First-principles data

Q: What does r2SCAN-D4//ωB97X-D3(BJ) give for gaseous TiF2(OH)2 (name: difluorodihydroxotitanium) (remark: not checked against measurements)?
A: The vertical ionization energy is 11.90 eV, the adiabatic IE is 11.26 eV, the vertical first electron affinity is 0.11 eV, the electron affinity E(optimized neutral) − E(optimized anion) is 0.54 eV and the VDE of the anion is 1.35 eV.

Q: What does r2SCAN+rVV10 give for a gain peak (mostly the O-C stretch of CH3 bonded to O; the higher in wavenumber of 2 such) in the infrared difference spectrum (after less before, reacting groups only, field normal to the surface, 20 cm-1 line width) of the step O-H* + Hf(OMe)4 → O-Hf(OMe)3* + MeOH on hydroxylated α-Al2O3(0001), with 15.3 bridging OH per nm² (1.4 nm² cell) (remark: such values missed their lab check in r2SCAN+rVV10; the product may have lower forms)?
A: The band position (harmonic approximation) is 1192 1/cm.

Task: estimate the harmonic transition-state theory on optB88-vdW//rev-vdW-DF2 result for the reaction HCN* → CH* + N* on Ir(111) (remark: the same calculation in rev-vdW-DF2 missed its lab check on barriers).
Answer: log10 k_fwd (s⁻¹) at 200 °C 3.6, log10 k_fwd (s⁻¹) at 300 °C 5.2, log10 k_fwd (s⁻¹) at 400 °C 6.4, log10 kb (s⁻¹ per site, unit coverages) at 300 °C -2.0 and log10 of the reaction probability per incident gas molecule at 300 °C -1.0

Task: estimate the PBE0-D3(BJ)//ωB97X-D3(BJ) result for the gas-phase dissociative electron attachment e⁻ + Si(CH2tBu)F3 → SiF3⁻ + CH2tBu (remark: not checked against measurements).
Answer: 0 K thermochemical limit for the reaction 1.78 eV

Task: estimate the scalar-relativistic ωB97M-V result for a free pair of neutral calcium and germanium atoms (lowest electronic state found, head-on collision, by centre-of-mass energy) (remark: not checked against measurements).
Answer: minimum approach distance at an energy of 1000 eV 0.526 angstrom and minimum approach distance at an energy of 3000 eV 0.3574 angstrom

Task: estimate the PBEsol result for Cl at the Σ19 (331)[1-10] symmetric tilt grain boundary in fcc Cu (one solute atom per 1.11 nm²) (remark: the same calculation in r2SCAN missed its lab check).
Answer: solute binding energy at the most stable site relative to a substitutional site in bulk Cu, negative if bound -0.91 eV

Task: estimate the r2SCAN + dilute-defect thermodynamics with r2SCAN vibrations result for an aluminum antisite on the lanthanum site in Al₂La (Fd-3m, No. 227) (remark: not checked against measurements).
Answer: lg cd at thermal equilibrium, 400 °C, stoichiometric material, cd per lattice site -11.9, log10 ceq (per lattice site) at 400 °C, Al-rich by 0.2 at.% -2.7 and log10 ceq (per lattice site) at 400 °C, La-rich by 0.2 at.% -24.4

Task: estimate the r²SCAN result for a Zn atom (bonded to 4 O; 2.69 Å from the defect) at interstitial H (charge +1; as a hydroxyl; nearest metals Ga at 2.5 Å, Zn at 2.6 Å, Zn at 2.6 Å, Zn at 2.7 Å and Zn at 2.7 Å) in amorphous mixed oxide of indium, gallium and zinc in the atomic proportions 1:3:2 (remark: not checked against measurements; a learned potential made the glass; without the cell's charged background, about 0.2 eV higher per unit of positive charge; with the core hole its sign may differ).
Answer: initial-state zinc 1s core-electron binding energy minus its mean value in the film without defects 0.74 eV and initial-state chemical shift of the Zn 1s XPS binding energy from the same atom's defect-free value 0.23 eV

Task: estimate the ωB97M-V//ωB97X-D3(BJ) result for the silylation channel of the gas-phase ZnCl₂ + SiHCl₃ reaction leading to Zn(SiCl₃)Cl + HCl.
Answer: transmission coefficient κ (Eckart tunneling, highest TS, 100 °C) 1, transmission coefficient κ (Eckart tunneling, highest TS, 200 °C) 1, transmission coefficient κ (Eckart tunneling, highest TS, 300 °C) 1 and transmission coefficient κ (Eckart tunneling, highest TS, 400 °C) 1

Task: estimate the r2SCAN on r2SCAN+rVV10 geometries result for a surface Si atom (bonded to 3 O, and to C of the adsorbate; 2.3 Å below the adsorbate-free surface's top heavy atom) beside reacted CO (turned into C2H3O (with CH3 from the slab, on Si)) on α-cristobalite SiO2(101) with 4.9 Si-CH3 per nm² (coverage 0.61 per nm²) (remark: other products may be lower).
Answer: atoms-in-molecules (AIM) charge on Si in the ground state 3.12 e and Bader atomic charge q(Si) in the core-hole final state, hole charge counted 2.95 e

Task: estimate the HSE06 ΔSCF result for a Ga atom (bonded to 1 O at 1.80 Å and 2 As at 2.42 to 2.50 Å; 0.0 Å from the defect's centre; 0.9 Å into the In0.5Ga0.5As from the interface) at a Ga dangling bond (backed by two As and one O) (charge +1; 0.9 Å into the In0.5Ga0.5As from the interface) in a stack of Al₂O₃ on In₀.₅Ga₀.₅As(001) with cation termination (remark: atoms' shifts narrowly missed their lab check; one small model of the interface; the alloy is an ordered stand-in).
Answer: Ga 2p XPS chemical shift relative to the average binding energy inside defect-free In₀.₅Ga₀.₅As 0.82 eV

Q: What does RPBE + dilute-defect thermodynamics with r2SCAN vibrations give for the aluminum self-interstitial in Al₂Ca (Fd-3m, No. 227) (Al-Al dumbbell on Al's site, lowest such form found) (remark: not checked against measurements)?
A: The lg cd at thermal equilibrium, 400 °C, stoichiometric material, cd per lattice site is -18.2, the log10 ceq (per lattice site) at 400 °C, Al-rich by 0.2 at.% is -16.3 and the log10 ceq (per lattice site) at 400 °C, Ca-rich by 0.2 at.% is -20.6.

Task: estimate the PBE0-D3(BJ) result for gaseous Cu(dmamp)2 (dmamp: 1-dimethylamino-2-methyl-2-propoxo).
Answer: permanent electric dipole moment 0.12 D, E(HOMO) -5.53 eV, calculated HOMO/LUMO gap, ΔEH-L 4.59 eV, zero-point correction 1053.2 kJ/mol, standard molar entropy at 298 K 611 J/(mol K) and harmonic vibrational frequency of the most intense IR band 3007 1/cm

Task: estimate the transition-state theory on ωB97M-V//r2SCAN+rVV10 result for butanethiol adsorbed on amorphous InGaZnO₄ with 6.9 OH/nm² (1.16 nm² cell) (remark: not checked against measurements; one patch of a glass that a learned potential made; the slab has a lower form).
Answer: Arrhenius Ea for molecular desorption at 250 °C 0.84 eV, log10 of the molecular desorption rate constant in s⁻¹ at 150 °C 8.0, log10 of the molecular desorption rate constant in s⁻¹ at 250 °C 10.0, log10 of the molecular desorption rate constant in s⁻¹ at 350 °C 11.2 and log10 of the molecular desorption rate constant in s⁻¹ at 450 °C 12.1

Q: What does r²SCAN give for silicon substituting for tantalum in tantalum nitride (P-6m2, No. 187) (remark: not checked against measurements)?
A: The Si impurity formation energy, referenced to bulk Si and bulk Ta is 4.32 eV.

Q: What does r2SCAN-D4//PBE0-D3(BJ) give for the gas-phase reaction Mo2F10 → 2 MoF5 (remark: not checked against measurements; a ground state's spin is unsure)?
A: The dissociation enthalpy ΔH_diss at 298 K is 115.9 kJ/mol.

Q: What does RPBE give for InAs (F-43m) (in tension along [100], other stresses relaxed)?
A: The true stress σ at a tensile strain of 1% is 0.44 GPa, the true stress σ at a tensile strain of 2.5% is 1.14 GPa, the true stress σ at a tensile strain of 5% is 2.36 GPa, the true stress σ at a tensile strain of 7.5% is 3.64 GPa, the true stress σ at a tensile strain of 10% is 4.90 GPa and the true stress σ at a tensile strain of 12.5% is 6.16 GPa.

Task: estimate the B2GP-PLYP-D3(BJ)//ωB97X-D3(BJ) result for the gas-phase dissociative electron attachment e⁻ + GaMe(SH) → Ga(SH)⁻ + CH3 (remark: not checked against measurements).
Answer: 0 K thermochemical limit for the reaction 0.88 eV

Q: What does rev-vdW-DF2//r2SCAN+rVV10 give for the reaction N(surface) + 3 HF(g) → 3 F(surface) + NH3(g) on rearranged form of amorphous Si3N4 with F and NH, after replacing 3.4 N per nm² by 3 F each (1.16 nm² cell) (remark: not checked against measurements; a rebuilt layer, which a real surface needn't reach; its edge-sharing tetrahedra may be unusually reactive; one patch of a glass that a learned potential made)?
A: The average reaction energy from zero to this coverage is -3.54 eV and the mean reaction energy between 2.6 nm⁻² and this coverage is -2.72 eV.

Q: What does r²SCAN give for the Σ3 (33-2)/(-1 -1 14)[1-10] asymmetric tilt grain boundary in bcc Ta (remark: this method missed its lab check)?
A: The grain boundary energy per unit area is 0.793 J m-2 and the excess volume per unit interface area is 0.08 angstrom.

Q: What does rev-vdW-DF2 give for the reaction Ti(C6H6)* → Ti(cyclo[CCHCHCHCHCH])* + H* on Al-terminated γ-TiAl(110) (remark: this method puts whole depositions too far uphill)?
A: The ΔE_rxn (species adsorbed separately) is 0.39 eV.

Q: What does HSE06 + transition-state theory with r2SCAN prefactors give for an O vacancy in amorphous In-Ga-Zn oxide (In:Ga:Zn = 3:1:1) (168-atom sample no. 4) (remark: a learned potential made the glass; not checked against measurements; the highest saddle's energy is only estimated)?
A: The Ea of defect diffusion in charge state +2, 100–400 °C is 1.20 eV and the log10 of the Arrhenius prefactor of the diffusivity in cm²/s for charge +2 between 100 and 400 °C is -1.7.

Q: What does r2SCAN-D4//ωB97X-D3(BJ) give for the gas-phase dissociation PhCHO → Ph + HCO (parent molecule: benzaldehyde) (remark: not checked against measurements)?
A: The BDE at 0 K is 3.99 eV.

Task: estimate the LDA result for the 8-formula-unit anatase TiO₂ cell containing 1 Ba_Ti and 2 F_O (lowest arrangement found, stress-free, space group P-42m, the ideal anatase cell's axes a ≤ b) (remark: not checked against measurements).
Answer: a-axis lattice constant 3.766 angstrom, unit cell parameter b 3.766 angstrom, unit cell parameter c 10.568 angstrom and cell volume per formula unit 37.47 Å^3